DFT results

According to HSE06 hybrid DFT, INiTh in C2/m has a theoretical band gap E$_g$ of 0.00 eV.
At the r2SCAN meta-GGA level, Mg5AuZn4 in P4/mmm shows a formation enthalpy of -0.18 eV per atom.